1. α-Si3N4 [P31c], interstitial B: r2SCAN meta-GGA Bader charge of the B atom (defect charge +3) 2.25 e, Bader charge of the B atom (defect charge +2) 1.56 e, Bader charge of the B atom (defect charge -1) -0.37 e, Bader charge of the B atom (defect charge -2) -1.37 e, Bader charge of the B atom (defect charge -3) -1.66 e
2. H-covered GaN(0001) surface, neutral B atom on Ga's site, 3/4 ML H, 1.05 nm² supercell: r2SCAN+rVV10 Bader charge of the B atom (in the top atomic layer (a covered site)) 2.10 e, Bader charge of the B atom (in the top atomic layer (a threefold site)) 2.25 e, Bader charge of the B atom (in the third atomic layer) 2.21 e, Bader charge of the B atom (in the fifth atomic layer) 2.20 e
3. ScAl7N8 [Cm], B on Al's site, an ordered alloy, on the 4b site with 4 N neighbours at a mean 1.89 Å: r2SCAN meta-GGA (remark: this charge state isn't settled) Bader charge of the B atom (defect charge +2) 2.20 e, Bader charge of the B atom (defect charge +1) 2.26 e
4. zirconia [P42/nmc], interstitial boron (B_i): r2SCAN meta-GGA Bader charge of the B atom (defect charge +3) 2.42 e, Bader charge of the B atom (defect charge -1) 0.48 e
5. low quartz (silica), boron-on-oxygen substitution (BO): r2SCAN meta-GGA (remark: this charge state isn't settled) Bader charge of the B atom (defect charge +3) 2.43 e, Bader charge of the B atom (defect charge +1) -0.14 e, Bader charge of the B atom (defect charge 0) -1.30 e, Bader charge of the B atom (defect charge -1) -1.85 e, Bader charge of the B atom (defect charge -2) -2.45 e
6. Dy2O3 [Ia-3], B on Dy's site, on the 8a site with 6 O neighbours at a mean 2.28 Å: r2SCAN meta-GGA (remark: this charge state isn't settled) Bader charge of the B atom (defect charge +4) 2.40 e, Bader charge of the B atom (defect charge +3) 2.40 e, Bader charge of the B atom (defect charge 0) 2.39 e, Bader charge of the B atom (defect charge -1) 2.39 e
7. trigonal lithium niobate, boron-on-lithium substitution (BLi): r2SCAN meta-GGA Bader charge of the B atom (defect charge +2) 2.42 e
8. monoclinic hafnium oxide [P21/c], boron-on-hafnium substitution (BHf): r2SCAN meta-GGA Bader charge of the B atom (defect charge +3) 2.42 e, Bader charge of the B atom (defect charge -1) 2.42 e
9. H-covered 4H-SiC(0001), neutral B atom on Si's site, 0.98 nm² cell: r2SCAN+rVV10 Bader charge of the B atom (in the top atomic layer) 1.79 e, Bader charge of the B atom (in the third atomic layer) 1.77 e, Bader charge of the B atom (in the fifth atomic layer) 1.73 e, Bader charge of the B atom (in the top atomic layer, without that site's H) 1.92 e
10. cristobalite-like germanium diselenide [I-42d], interstitial boron (B_i): r2SCAN+rVV10 Bader charge of the B atom (defect charge 0) 0.65 e, Bader charge of the B atom (defect charge -1) 0.65 e
11. 2H-MoTe2 [P63/mmc], B on Te's site: r2SCAN+rVV10 (remark: this charge state isn't settled) Bader charge of the B atom (defect charge +1) -0.51 e
12. B1 magnesium oxide, interstitial boron (B_i): r2SCAN meta-GGA Bader charge of the B atom (defect charge +3) 2.34 e, Bader charge of the B atom (defect charge 0) -0.04 e, Bader charge of the B atom (defect charge -1) -0.71 e
13. anatase (titanium dioxide), interstitial boron (B_i): r2SCAN meta-GGA Bader charge of the B atom (defect charge +3) 2.42 e
14. tetragonal barium titanate, boron-on-titanium substitution (BTi): r2SCAN meta-GGA (remark: the perfect host is probably unstable at 0 K; this charge state isn't settled) Bader charge of the B atom (defect charge +3) 2.41 e, Bader charge of the B atom (defect charge +2) 2.41 e, Bader charge of the B atom (defect charge -1) 2.39 e
15. ordered inverse spinel SnZn2O4 [P4122], zinc-site boron, substitutional site 4a, coordination number 6 with O ligands, mean bond length at the site 2.13 Å: r2SCAN meta-GGA Bader charge of the B atom (defect charge +1) 2.42 e
16. cubic yttrium oxide, boron-on-oxygen substitution (BO): r2SCAN meta-GGA (remark: may be far off, from a poor partition) Bader charge of the B atom (defect charge -2) -1.96 e, Bader charge of the B atom (defect charge -3) -2.30 e
17. ordered Ga0.125Al0.875N [Cm], boron-on-nitrogen substitution (BN), chemically ordered alloy, 4b position with a first shell of 3 Al and 1 Ga at a mean radius of 1.90 Å: r2SCAN meta-GGA (remark: this charge state isn't settled) Bader charge of the B atom (defect charge +4) 2.18 e, Bader charge of the B atom (defect charge +1) -1.52 e, Bader charge of the B atom (defect charge 0) -1.93 e, Bader charge of the B atom (defect charge -1) -2.41 e, Bader charge of the B atom (defect charge -2) -2.88 e
18. ordered In0.75Al0.25As [P-43m], boron-on-arsenic substitution (BAs), alloy with ordered site occupancies: r2SCAN+rVV10 Bader charge of the B atom (defect charge 0) -1.17 e, Bader charge of the B atom (defect charge -1) -1.25 e, Bader charge of the B atom (defect charge -2) -1.31 e
19. ordered GeSe0.75S0.25 [P-1], boron-on-germanium substitution (BGe), alloy with ordered site occupancy, 2i crystallographic site with 3 adjacent selenium atoms, 2.55 Å away on average: r2SCAN+rVV10 Bader charge of the B atom (defect charge +1) 0.92 e, Bader charge of the B atom (defect charge -1) 0.42 e
20. 2H-molybdenum diselenide, boron-on-molybdenum substitution (BMo): r2SCAN+rVV10 (remark: this charge state isn't settled) Bader charge of the B atom (defect charge 0) 0.78 e, Bader charge of the B atom (defect charge -1) 0.81 e
21. zinc-blende InSb [F-43m], B on Sb's site: r2SCAN+rVV10 Bader charge of the B atom (defect charge -2) -0.74 e
22. wurtzite gallium nitride [P63mc], boron-on-gallium substitution (BGa): r2SCAN meta-GGA Bader charge of the B atom (defect charge 0) 2.20 e
23. FeSi-type ruthenium monosilicide, interstitial boron (B_i): r2SCAN meta-GGA Bader charge of the B atom (defect charge +3) -1.09 e
24. wurtzite CdSe [P63mc], B on Se's site: r2SCAN+rVV10 Bader charge of the B atom (defect charge +3) 0.54 e, Bader charge of the B atom (defect charge 0) -0.52 e